Calculated properties

bismuth chromium oxide BiCrO<sub>4</sub> (space group Cmcm); r2SCAN+U; separation of the two highest valence bands in the VBM spin channel 0.03 eV